Calculated properties

crystal & symmetry & case & theory & d(Ta–N) for the 2 closest N atoms [Å] & distance between Ta and its 3rd closest N neighbor [Å] & d(Ta–N) for the 4th nearest N atom [Å] & nearest-neighbor Ta–Ga distance [Å] \\
\hline
wurtzite GaN & P63mc & interstitial Ta, charge +3 & PBEsol & 1.96 & 2.01 & 2.29 & 2.42 \\